| crystal | symmetry | case | method | remark | result |
|---|---|---|---|---|---|
| Ir(C2H4)2 adsorbed on Si-terminated IrSi(011) (axes b < a < c) | - | - | r²SCAN+rVV10//rev-vdW-DF2 | the same calculation in rev-vdW-DF2 missed its lab check | formation energy, ΔE_form, using solid Ir, CH4 gas and H2 gas as references 2.92 eV |
| Ni2Si | Pnma | substitutional Ti on the Ni site (Ti_{Ni}), Wyckoff 4c site of Ni, shortest interatomic distance 2.29 Å (to Si) | r²SCAN | not checked against measurements | relative formation energy of Ti (most stable site = 0) under extreme Ni-rich conditions, at which a native defect forms at no energy cost 1.94 eV; relative formation energy of Ti (most stable site = 0) under extreme Si-rich conditions, at which a native defect forms at no energy cost 0.52 eV; defect formation energy relative to the lowest-energy Ti site, with chemical potentials halfway between their extremes 0.52 eV |
| a-InGaZnO (In:Ga:Zn = 5:1:6) | - | H atom (neighbours Ga at 1.65 Å (which has 3 O), In at 1.89 Å (4 O); nearest O at 2.75 and 2.76 Å) at an O vacancy holding one H (charge +1; as H on metal; the missing O was bonded to 1 In, 1 Ga and 1 Zn; nearest metals Ga at 1.8 Å, In at 2.0 Å, Zn at 2.8 Å, In at 3.4 Å and Zn at 3.7 Å) | LAK on r²SCAN geometries | such values missed their lab check, which had only other elements; a learned potential made the glass | ²H NMR quadrupolar coupling parameter C_Q 0.072 MHz; quadrupole asymmetry parameter η 0.33 |
| CH3NH2* dissociation to CH3* and NH2* on the Si termination of ZrSi2(021) (c < a < b setting) | - | - | rev-vdW-DF2 | not checked against measurements | ΔE_rxn (species adsorbed separately) -1.80 eV |
| a-InGaZnO4 cooled at a rate of 3 × 10¹² K/s | - | In atom (neighbours O at 2.05, 2.10, 2.14, 2.25 and 2.29 Å; H at 1.97 Å; nearest metal Ga at 2.96 Å; 1.97 Å from the defect) at an O vacancy holding two H (charge 0; as two H on metals; the missing O was bonded to 3 In and 1 Zn; nearest metals Zn at 1.9 Å, In at 2.2 Å, In at 2.2 Å, In at 2.3 Å and Ga at 3.1 Å) | HSE06 on r²SCAN geometries | such values missed their lab check, which had only other elements; a learned potential made the glass | C_Q (e²qQ/h) of ¹¹⁵In -163 MHz; quadrupole asymmetry parameter η 0.31 |
| thermal ALD of RuSi on Ru/Si-terminated CsCl-type RuSi(110) from Ru(chd)(CO)3, then SiH3N(CH3)2 | - | doses: 10 Pa for 2 s then 100 Pa for 10 s, with 5 s purges, chd: 1,3-cyclohexadiene | a mean-field microkinetic model on r²SCAN+rVV10//rev-vdW-DF2 (worse than guessing on published processes) | this model missed its lab check; growth from the precursor alone may be false; the model has no sink for the precursor's carbon, so any that stays limits growth; unlimited, CVD-like growth from an endless supply of gas, off the film's composition, with solid C favoured | net growth per cycle (GPC) of Ru at 400 °C 0.31 atoms/nm²; net growth per cycle (GPC) of Si at 400 °C 0.46 atoms/nm² |
| a-InGaZnO (In:Ga:Zn = 3:2:1) | - | O atom (bonded to 2 Ga and 1 Zn; 3.88 Å from the defect) at an O vacancy holding one H (charge -1; as H on metal; the missing O was bonded to 2 In and 2 Ga; nearest metals In at 2.0 Å, In at 2.3 Å, Ga at 2.3 Å, Ga at 2.3 Å and In at 2.9 Å) | HSE06 on r²SCAN geometries | such values missed their lab check; a learned potential made the glass; it may ionize in a larger cell; metals trap two of the electrons, and in HSE06 such forms are almost never as stable as charge +1 | ¹⁷O quadrupolar coupling constant C_Q 3.96 MHz |
| clean Ru(0001) | - | surface Ru atom (bonded to 9 Ru, and to Al of the adsorbate; level with the adsorbate-free surface's top heavy atom) beside intact adsorbed AlEt3, θ = 0.99 nm⁻² | RPBE ΔSCF on r²SCAN+rVV10 geometries | its lab check passed, but had no case like this; partly dissociated, with a bond stretched by over 18% | E_B(Ru 3d5/2) (E_F = 0, calibrated to one experimental line) 279.54 eV; Ru 3d5/2 core-level shift with respect to the substrate line -0.45 eV |
| amorphous HfO2 with 6.7 OH per nm² | - | O atom (bonded to C and Si; O-C 1.42 Å, O-Si 1.64 Å) of intact adsorbed Si(OEt)4, coverage 0.84 per nm² | PBEsol ΔSCF on r²SCAN+rVV10 geometries | its lab check passed, but had no case like this; one small patch, and a learned potential made the glass; a bond of the surface opens | O 1s core ionization energy (relative to the vacuum level of the surface with no adsorbate, calibrated using one experimental peak) 536.83 eV; O 1s core-level shift with respect to the substrate line 2.32 eV |
| amorphous SiO2 with 4.1 OH per nm² | - | reaction O-H* + Ti(NMe2)4 → O-Ti(NMe2)3* + HNMe2 (Ti(NMe2)4 = tetrakis(dimethylamido)titanium), 1.45 nm² cell, gas at 10 Pa | transition-state theory on optB88-vdW//r²SCAN+rVV10 | r2SCAN+rVV10 missed its lab check on sticking probabilities; a higher saddle may lie on the way; an unconfirmed saddle; one patch of a glass that a learned potential made; the saddle may be that of another motion; the slab has a lower form; with estimated vibrations | log10 of the forward rate constant from the adsorbed state (s⁻¹) at 250 °C 11.1; common logarithm of the rate coefficient for the reverse process (per second) at 250 °C 11.1; log10 of the reactive sticking probability at 250 °C 0.0 |
| 3C-SiC | F-43m | substitutional Bi on the C site (Bi_{C}), in the q = +1 charge state | PBEsol | - | Bi self-force constant (same in all directions) 25.0 eV/Å² |
| gaseous CHF2Br | - | name: bromodifluoromethane | CCSD(T)//ωB97X-D3(BJ) | not checked against measurements; not a one-electron transition, so may not be a spectrum's first strong band | vertical electron detachment energy of the weakly bound anionic fragment complex 3.80 eV |
| a single Ru adatom on W(211) | - | - | r²SCAN+rVV10 | this method missed its lab check on barriers; the program warned about an electronic state; the slab's magnetism may be an artefact | hopping diffusion barrier E_hop along the lowest-barrier direction 0.708 eV; activation energy for adatom hopping in the second easiest direction 1.811 eV; surface exchange barrier 1.962 eV |
| β-Ga2O3:Tl (C2/m) with [Tl] = 1.6×10²¹ cm⁻³ (4.17% of the Ga sites) | - | charge-neutral periodic doping, site bonded to 6 oxygen atoms, cell fixed to the undoped r2SCAN lattice, dopant site symmetry m, no spin-orbit interaction | r²SCAN | not checked against measurements | E_V(doped) − E_V(undoped) with the host cores aligned 0.014 eV; Bloch character retained by the valence band edge 81 %; thallium character of the valence band edge 2.3 %; ΔE_C on doping (host-core aligned) -0.143 eV; unfolded spectral weight of the conduction band minimum 96 %; fraction of the conduction band edge state on thallium 9.4 % |
| TiO2 (structure type: anatase) | - | C2/m phase, (101) film, biaxial strain of +2% | PBEsol | not checked against measurements | strain energy E_strain relative to the zero-stress cell 23.1 meV per formula unit; average in-plane stress σ_avg (> 0 for tension) 5.3 GPa |
| gas-phase dissociation Co(iPr-amd)⁻ → Co + iPr-amd⁻ | - | iPr-amd: N,N'-diisopropylacetamidinato | ωB97M-V//ωB97X-D3(BJ) | not checked against measurements; a ground state's spin is unsure | ΔE of dissociation at 0 K 1.78 eV |
| non-crystalline Al2O3 with 7.2 F atoms per square nanometre | - | ligand transfer F* + SnCl4 → Cl* + SnFCl3, which hands Cl to a top Al atom (originally bonded to 2 O and 2 F), periodic surface cell, 1.11 nm² in area | rev-vdW-DF2//r²SCAN+rVV10 | r2SCAN+rVV10 missed its lab check on barriers; a higher saddle may lie on the way; a lower path may exist; one patch of a glass that a learned potential made; the surface is metastable, as it has a lower form | E(TS) − E(adsorbed state) 0.67 eV; relative energy of the transition state, with the separated reactants as zero 0.17 eV; reverse activation barrier relative to the adsorbed products 0.55 eV; overall activation energy with desorption included, taken as the largest climb from any state to a later one 1.07 eV |
| bilayer of a-Al2O3 on top of a-InGaZnO4 | - | model's 16 Zn atoms bonded to four O in the amorphous InGaZnO4 in a stack | PBEsol on HSE06 geometries | atoms' shifts narrowly missed their lab check; one small model of the interface | mean Zn 2p chemical shift (initial state) from the average binding energy in the bulk-like region of the amorphous InGaZnO4 0.05 eV; lower end of the range of initial-state Zn 2p binding energy shifts from the average line inside the amorphous InGaZnO4 -0.41 eV; max. initial-state Zn 2p BE shift (vs. mean BE inside the a-InGaZnO4) 0.49 eV |
| Na–Cl pair (neutral atoms, isolated) | - | lowest state identified, atoms colliding head-on, vs. initial relative kinetic energy | scalar-relativistic MP2 | not checked against measurements | classical turning point at 1000 eV 0.383 angstrom; classical turning point at 3000 eV 0.2337 angstrom |
| H2PO4⁻ binding to [Y(H2O)8]³⁺ in water (giving [Y(H2PO4)(H2O)7]²⁺ + H2O) | - | ligand, in any protonation state: phosphate | PBE0-D3(BJ)/SMD//B3LYP-D4 with 12 explicit outer waters | the same calculation in ωB97M-V/SMD missed its lab check; the method's mean absolute error on like measurements is 2.2 log units | common logarithm of the equilibrium binding constant at 25 °C 3.9 |
| Ir(c-C(CHCH3)CHCHCHCH)(CO)2 adsorbate on the (111) facet of Ir | - | - | rev-vdW-DF2 | - | Bader charge on the adsorbate (net) -0.23 e; ΔΦ (after minus before adsorption) at one adsorbate per 1.61 nm² -0.62 eV; top harmonic vibrational frequency of the adsorbed species 3070 cm^-1 |
| NiAl | Pm-3m | slip by [001] on (110), under 3% tensile strain along the plane's normal, counting the work against that constant stress | LDA on r²SCAN geometries | not checked against measurements | unstable SFE with both in-plane and out-of-plane relaxation 641 mJ/m² |
| atomic O adsorbed on GaN(0001), with three F for every four top Ga atoms | - | θ = 0.95 nm⁻² | rev-vdW-DF2//r²SCAN+rVV10 | not checked against measurements; the slab has an unscreened polarization field; a bond of the surface opens | E_ad (negative values indicate attraction to the surface) -2.99 eV; adsorption energy E_ads, with ½ E(O2) as the adsorbate reference 0.09 eV |
| the transition state of the gas-phase ligand exchange Si(CH3)3(N(CH3)2) + Si2H6 → SiH(CH3)2(N(CH3)2) + CH3SiH2SiH3 | - | singlet path | ωB97X-D3(BJ) | - | unsigned imaginary frequency ν_i 419 cm^-1; Si-Si bond length for the extra bond linking the two reactants 2.66 angstrom; Si–Si Mayer bond order (additional bond between the reactants) 0.28; sum of Hirshfeld charges on the atoms of the first reactant 0.15 e |